Simulation summary

V3AgCu (I4mm) by MS-B86bl → density of states N(E) averaged over approximately EF ± 0.2 eV 0.803 states/eV per atom
Pb2MgSe3 (No. 164), +1.2% (0001) biaxial strain by r²SCAN → hole effective mass (harmonic mean over directions) 0.207 m_0, ΔE vs. the undeformed cell 1.966 meV per atom, mean in-plane stress (negative in compression) 1.006 GPa
InPd3 (No. 221), +1.5% (111) biaxial strain by OFR2 → volume per atom 16 Å³/atom
Ti3InN (Pm-3m) by r²SCAN → volume per atom 15 Å³/atom
Ga2Zr3Ti (No. 42) by MACE-MPA-0 (machine-learned potential) → isotropic shear modulus μ (Hill approximation) 30.94 GPa, E_Hill 83.10 GPa, Poisson's ratio (Voigt–Reuss–Hill average) 0.343, speed of sound (longitudinal, polycrystalline) 4.447 km s⁻¹, transverse elastic wave velocity in the polycrystal 2.173 km s⁻¹, elastic Debye temperature θD 270.1 K
Ba4PN (No. 10) by optB86b-vdW (remark: doubtful: it includes the strain energy of another functional's geometry) → E_form -0.7 eV atom⁻¹
Hf3FeRh2 (P4/mmm) by r²SCAN (remark: without LO-TO splitting) → highest-frequency Γ mode without LO–TO splitting 201 cm^-1
CoRh (Amm2) by GGA-PBEsol → volume per atom 12 Å³/atom
In2Al3AsP4 (R3m) by HSE (remark: without LO-TO splitting) → highest-frequency Γ mode without LO–TO splitting 467 cm^-1
Sr2Mn4PbGe3 (Amm2) by PET-OMat-S (machine-learned potential) (remark: without LO-TO splitting) → highest-frequency Γ mode without LO–TO splitting 245 cm^-1
LiScCu4 (F-43m) by PET-OMAD-S (machine-learned potential) → isotropic shear modulus μ (Hill approximation) 44.18 GPa, E_Hill 115.5 GPa, elastic stiffness c11 145.1 GPa, elastic stiffness c12 77.02 GPa, elastic stiffness c44 52.61 GPa, Poisson's ratio (Voigt–Reuss–Hill average) 0.307
Al10MoW (No. 149) by HSE → volume per atom 15 Å³/atom